DFT results

## single gas-phase pair of neutral Xe and Cs atoms, lowest-energy electronic solution found, vs. two non-interacting atoms
scalar-relativistic r2SCAN results
remark: not checked against measurements
interaction energy (1.4 Å apart): 95.38 eV
interaction energy (1.5 Å apart): 70.89 eV
interaction energy (1.6 Å apart): 53.50 eV
interaction energy (1.8 Å apart): 30.29 eV
interaction energy (2 Å apart): 16.96 eV
interaction energy (2.2 Å apart): 9.549 eV

## transition state in the aqueous cleavage of the Si-O bond of Si(OH)2F-OSiH3 (a cluster model of SiO2) by HCl, 3 further explicit waters, etchant at 1 mol/L, its parts already together, direct path with no adduct; at this point: Si-Cl forms, Si-O breaks and 2 H transfers
ωB97M-V/SMD//B3LYP-D4 results
Si-O Wiberg bond order (bond to the leaving group): 0.19
intrinsic atomic orbital charge on the central Si: 1.81 e
intrinsic atomic orbital charge on the leaving O: -0.88 e
Si-Cl Wiberg bond order (forming bond): 0.79

## hydrogenated a-SiC containing 42 atom % H (Si$_{40}$C$_{44}$H$_{60}$ supercell), reaction Si-CH3 + HF → Si-F + CH4 of one molecule with one Si-CH3 bond, minimum encountered when sampling such bonds
rev-vdW-DF2 on r2SCAN+rVV10 geometries results
remark: barely checked against measurements; the glass is a bond-switching model; probably about 0.2 eV too low, to judge by coupled cluster on molecules
transition-state energy (relative to the free gas and the empty glass): 1.08 eV

## bare (111)-oriented rhodium surface, surface Rh atom (bonded to H and 9 Rh, and to Si of the adsorbate; 0.1 Å above the adsorbate-free surface's top heavy atom; one of 3 alike) beside reacted SiH3(NMe2) (split into C2H6NSi (on Rh) and 3 × H (on Rh)), surface concentration Γ = 1.01 nm⁻²
PBEsol ΔSCF on r2SCAN+rVV10 geometries results
remark: its lab check passed, but had no case like this; other products may be lower
core-level Rh 3d5/2 binding energy (from the Fermi level, calibrated to one measured line): 306.99 eV
core-level Rh 3d5/2 binding-energy shift (relative to the substrate's own line): -0.23 eV

## wurtzite AlN:In with 16.7% cation substitution and In columns running along the c axis, variable-cell relaxation to zero stress, Al$_{40}$In$_{8}$N$_{48}$ supercell
DFT-LDA results
longitudinal sound speed along c at open circuit: 9.47 km/s

## the gas-phase reaction Zr(MeCp)Et3 → Zr(MeCp)HEt2 + C2H4
CCSD(T)//ωB97M-V results
remark: not checked against measurements; the saddle lies below the separated products
activation enthalpy at 298 K (one step): 94.6 kJ/mol

## the reaction CH3* → CH2* + H* on Si-terminated ZrSi2(021) (axes c < a < b)
harmonic transition-state theory on optB88-vdW//rev-vdW-DF2 results
remark: the same calculation in rev-vdW-DF2 missed its lab check on barriers
log10 of the forward rate constant in s⁻¹ (200 °C): 2.7
log10 of the forward rate constant in s⁻¹ (300 °C): 4.5
log10 of the forward rate constant in s⁻¹ (400 °C): 5.7
log10 of the backward rate constant in s⁻¹ (300 °C, per site at unit coverages): 6.3

## P on S's site in free-standing monolayer 2H-WS2
r2SCAN+rVV10 results
remark: depends on the cell's size; such values missed their lab check
transition level above valence band (+1/0): -0.30 eV
transition level below conduction band (+1/0): 2.28 eV
transition level relative to the vacuum level (+1/0): -6.25 eV

## Au_2 cluster on the clean distorted cubic TaN(100) surface, most favorable stacked or standing-up configuration
DFT (PBEsol) results
remark: the heaped form may be barely stable, or a saddle; a soft, vacancy-free slab, unlike the real crystal
shortest Au-Au distance within the cluster: 2.54 Å
shortest distance to a surface Ta atom: 2.74 Å
net Bader charge on the cluster: -0.75 e
net Hirshfeld spin moment on the cluster: 0.0 μB
adhesion energy against the free cluster frozen in this shape (positive if bound): 2.50 eV

## a-Al$_{2}$O$_{3}$ (7.2 F/nm²), surface Al atom (bonded to F and 3 O, and to Cl of the adsorbate; 3.5 Å below the adsorbate-free surface's top heavy atom) beside intact adsorbed TaCl5, surface concentration Γ = 0.90 nm⁻²
PBEsol ΔSCF on r2SCAN+rVV10 geometries results
remark: its lab check passed, but had no case like this; one small patch, and a learned potential made the glass; the surface is metastable, as it has a lower form; a bond of the surface opens
core-level Al 2p3/2 binding-energy shift (relative to the substrate's own line): 0.19 eV

## gaseous GeF, name: fluorogermylidyne radical
r2SCAN-D4//ωB97X-D3(BJ) results
remark: not checked against measurements
vertical ionization energy: 7.72 eV
adiabatic ionization energy: 7.63 eV
vertical electron affinity: 1.05 eV
adiabatic electron affinity: 1.12 eV
anion vertical detachment energy: 1.21 eV

## gas-phase reaction Zr(MeCp)H3 → Zr(MeCp)H2 + H
CCSD(T)//PBE0-D3(BJ) results
remark: not checked against measurements
bond dissociation enthalpy at 298 K: 311.3 kJ/mol